At the LAK on r2SCAN geometries level, an In atom (bonded to 5 O; 2.73 Å from the defect) at interstitial H (charge +1; as a hydroxyl; nearest metals Ga at 2.5 Å, Zn at 2.6 Å, Zn at 2.6 Å, Ga at 2.7 Å and In at 2.7 Å) in a-InGaZnO (In:Ga:Zn = 1:1:2) (remark: such values missed their lab check, which had only other elements; a learned potential made the glass; the sign means little, as η is near 1) shows an indium-115 quadrupolar coupling C_Q of 210 MHz.
According to ωB97M-V//ωB97X-D3(BJ), the electron-attachment-induced fragmentation of vapor-phase RhFCl2 into RhCl2⁻ and neutral F (remark: not checked against measurements) has a 0 K thermochemical limit for the reaction of -0.65 eV.